First-principles data

Hf2ZrV2Se10 [No. 12], two-dimensional crystal, N = 2 layers by r2SCAN+D3(BJ) => avg. NN distance rNN 2.581 Å, vertical distance between the top and bottom atoms 9.401 Å, mean spacing of neighbouring layers 6.171 Å
Mg2PdSn2 [I41/amd], (001) surface, 14.7 Å film by r²SCAN => avg. NN distance rNN 2.748 Å, slab thickness between the outermost nuclei 13.00 Å, shortest nearest-neighbor distance 2.687 Å
SnTe [P63/mmc], (11-20) surface, 10.8 Å film by PBEsol => avg. NN distance rNN 3.056 Å, slab thickness between the outermost nuclei 8.358 Å, shortest nearest-neighbor distance 3.019 Å
Ba3SrCa2 (110) [No. 123], film thickness 6.6 Å by r²SCAN => avg. NN distance rNN 3.950 Å, slab thickness between the outermost nuclei 3.775 Å, shortest nearest-neighbor distance 3.914 Å
Ca3Al2Ge4 (010) [No. 12], film thickness 4.1 Å by r²SCAN => avg. NN distance rNN 2.688 Å, slab thickness between the outermost nuclei 2.304 Å, shortest nearest-neighbor distance 2.551 Å
SnGeSeTe [No. 6], two-dimensional crystal, 1-layer by r2SCAN+rVV10 => avg. NN distance rNN 2.698 Å, vertical distance between the top and bottom atoms 8.718 Å, lattice parameter along the a axis 4.115 Å, b-axis length 4.726 Å
HfNbTi2C4 (010) [No. 8], film thickness 6.3 Å by r²SCAN => avg. NN distance rNN 2.052 Å, slab thickness between the outermost nuclei 4.678 Å, shortest nearest-neighbor distance 2.011 Å
FeRhNi2 (100) [No. 139], film thickness 5.3 Å by PBEsol => avg. NN distance rNN 2.473 Å, slab thickness between the outermost nuclei 3.581 Å, shortest nearest-neighbor distance 2.443 Å
NbW2Mo4 (100) [No. 69], film thickness 4.7 Å by r²SCAN => avg. NN distance rNN 2.530 Å, slab thickness between the outermost nuclei 3.105 Å, shortest nearest-neighbor distance 2.472 Å
Pt7Ag5 (100) [No. 10], film thickness 11.9 Å by r²SCAN => avg. NN distance rNN 2.747 Å, slab thickness between the outermost nuclei 10.39 Å, shortest nearest-neighbor distance 2.670 Å
BaHfSe3 (001) [No. 63], film thickness 10.4 Å by HSE06 => avg. NN distance rNN 2.705 Å, slab thickness between the outermost nuclei 8.718 Å, shortest nearest-neighbor distance 2.514 Å
In4Sn5 (010) [No. 12], film thickness 7.2 Å by r²SCAN => avg. NN distance rNN 3.108 Å, slab thickness between the outermost nuclei 4.783 Å, shortest nearest-neighbor distance 3.039 Å